DFT results

Formula, Space group, Case, Method, Remark, Result
Hg2Zn3S3Se2, R3m, -, Stillinger-Weber (force field), -, "second-order elastic constant C44 25.46 GPa; polycrystalline Poisson's ratio ν (Hill average) 0.343; longitudinal wave velocity of the polycrystalline aggregate 4.177 km/s; speed of sound (shear waves, polycrystal) 2.042 km/s; Debye temperature ΘD from the average sound velocity 240.5 K"
AgCuHgSe4Sn, I-4, -, GGA-PBEsol, -, volume 26 Å³ per atom
Ge2Si, Fm-3m, -, rev-vdW-DF2, -, volume 21 Å³ per atom
cadmium mercury zinc telluride (Cd2HgZnTe4), P-4m2, -, GGA-PBEsol, -, ΔEf -0.3 eV/atom
intermetallic ZnMg, R-3m, -, MACE-MPA-0 (machine-learned potential), without LO-TO splitting, highest-frequency Γ mode without LO–TO splitting 213 cm^-1
intermetallic WPd4, I4/m, -, rMS-RPBEl, -, volume 15 Å³ per atom
magnesium cadmium mercury selenide (MgCd2Hg2Se5), I-4m2, under uniaxial strain of -3.6% in the [110] direction, GGA-PBEsol, -, lowest q = 0 optical phonon frequency ν_opt (minus sign if imaginary) 18.33 cm^-1
K2AuBr2Cl2, Cmmm, -1% biaxial strain in the (001) plane, optB86b-vdW, -, volume 30 Å³ per atom